Simulation summary

Q: What does PET-OMAD-S (machine-learned potential) give for Nb1 O10 Ta2 V1 (space group Pm)?
A: The Γ-point frequency of the computational cell's topmost phonon branch is 1006 cm^-1 and the ΔE_mix vs. P2/m TaNbO5 and P2/m TaVO5 is 0.948 meV per atom.

Task: estimate the AM05 result for ordered ZnSe0.25S0.75 (space group P-43m).
Answer: Γ-point frequency of the computational cell's topmost phonon branch 307.3 cm^-1 and ΔE_mix vs. F-43m ZnS and F-43m ZnSe 8.476 meV per atom

Q: What does DFT (LDA) give for tiemannite (HgSe)?
A: The Γ-point frequency of the computational cell's topmost phonon branch is 176.3 cm^-1.

Q: What does DFT (PBEsol) give for B1 PbSe?
A: The Γ-point frequency of the computational cell's topmost phonon branch is 95.46 cm^-1.